compound & functional & remark & result \\
\hline
Zr_Pt in free-standing monolayer 1T-PtSe$_{2}$ & r2SCAN+rVV10 & a lower bound, as the guest's own compounds aren't counted; not checked against measurements & formation energy E$_{f}$ of the neutral defect in the Pt-rich limit, relative to hcp Zr -2.85 eV; formation energy E$_{f}$ of the neutral defect in the Se-rich limit, relative to hcp Zr -3.91 eV \\
interstitial Nb inside the layer in free-standing monolayer 2H-WS2 & r2SCAN+rVV10 & the same atoms are lower as another defect; not checked against measurements & defect formation energy in the neutral charge state, with the Nb chemical potential set by bcc Nb 5.15 eV \\
Fe adatom on free-standing monolayer h-BN & r2SCAN+rVV10 & not checked against measurements & defect formation energy in the neutral charge state, with the Fe chemical potential set by bcc Fe 4.48 eV \\
Te on S's site beside a vacancy of S across the layer in free-standing monolayer 2H-MoS2 & DFT-HSE06 & not checked against measurements & formation enthalpy of the neutral defect relative to solid Te and α-S 4.13 eV \\
monolayer puckered SnS (free-standing) containing Si_Sn & DFT-HSE06 & the same atoms are lower as another defect; not checked against measurements & formation energy when neutral (from diamond-structure Si and α-Sn) 0.79 eV \\